{"compound": "BaSr2Sc2O6", "space_group": "I4/mmm, no. 139", "method": "r²SCAN", "remark": "has imaginary modes", "frequency of the most unstable phonon mode [cm^-1]": -79, "largest phonon frequency in the Brillouin zone [cm^-1]": 748, "highest LO phonon frequency at Γ [cm^-1]": 748}
{"compound": "In2GeTe4", "space_group": "I-4, no. 82", "method": "r²SCAN+rVV10", "remark": "has imaginary modes", "frequency of the most unstable phonon mode [cm^-1]": -28, "largest phonon frequency in the Brillouin zone [cm^-1]": 180, "highest LO phonon frequency at Γ [cm^-1]": 177}
{"compound": "LaNiIrO6", "space_group": "P312, no. 149", "method": "r²SCAN+U", "remark": "has imaginary modes", "frequency of the most unstable phonon mode [cm^-1]": -54, "largest phonon frequency in the Brillouin zone [cm^-1]": 738}
{"compound": "Ag7SiF12", "space_group": "R-3, no. 148", "method": "r²SCAN", "remark": "has imaginary modes", "frequency of the most unstable phonon mode [cm^-1]": -43}
{"compound": "Ag3TiS4", "space_group": "P-43m", "method": "r²SCAN+rVV10", "remark": "has imaginary modes", "frequency of the most unstable phonon mode [cm^-1]": -10, "largest phonon frequency in the Brillouin zone [cm^-1]": 410}
{"compound": "Sr3Co2NbO9", "space_group": "C2, no. 5", "method": "r²SCAN+U", "remark": "has imaginary modes", "frequency of the most unstable phonon mode [cm^-1]": -209}
{"compound": "Ba2DyNbO6", "space_group": "Fm-3m, no. 225", "method": "r²SCAN", "remark": "has imaginary modes", "frequency of the most unstable phonon mode [cm^-1]": -80, "largest phonon frequency in the Brillouin zone [cm^-1]": 813}
{"compound": "CsMoO2F3", "space_group": "Imma, no. 74", "method": "r²SCAN", "remark": "has imaginary modes", "frequency of the most unstable phonon mode [cm^-1]": -40, "largest phonon frequency in the Brillouin zone [cm^-1]": 1019, "highest LO phonon frequency at Γ [cm^-1]": 1018}
{"compound": "SrLaAgTeS2", "space_group": "Cmcm, no. 63", "method": "r²SCAN+rVV10", "remark": "has imaginary modes", "frequency of the most unstable phonon mode [cm^-1]": -18, "largest phonon frequency in the Brillouin zone [cm^-1]": 269, "highest LO phonon frequency at Γ [cm^-1]": 269}
{"compound": "AgTiVO5", "space_group": "C2/c, no. 15", "method": "r²SCAN", "remark": "has imaginary modes", "frequency of the most unstable phonon mode [cm^-1]": -206, "largest phonon frequency in the Brillouin zone [cm^-1]": 940}
{"compound": "MgMnSi4O10", "space_group": "P4/ncc", "method": "r²SCAN+U", "remark": "has imaginary modes", "frequency of the most unstable phonon mode [cm^-1]": -89, "largest phonon frequency in the Brillouin zone [cm^-1]": 1294}
{"compound": "Na5Co3F14", "space_group": "P21/c, no. 14", "method": "r²SCAN+U", "remark": "has imaginary modes", "frequency of the most unstable phonon mode [cm^-1]": -34, "largest phonon frequency in the Brillouin zone [cm^-1]": 626, "highest LO phonon frequency at Γ [cm^-1]": 626}
{"compound": "Ag2Zr(SeO3)2F2", "space_group": "Cmce, no. 64", "method": "r²SCAN", "remark": "has imaginary modes", "frequency of the most unstable phonon mode [cm^-1]": -16, "largest phonon frequency in the Brillouin zone [cm^-1]": 843, "highest LO phonon frequency at Γ [cm^-1]": 839}
{"compound": "BaSr2F8", "space_group": "Immm", "method": "r²SCAN", "remark": "has imaginary modes", "frequency of the most unstable phonon mode [cm^-1]": -63}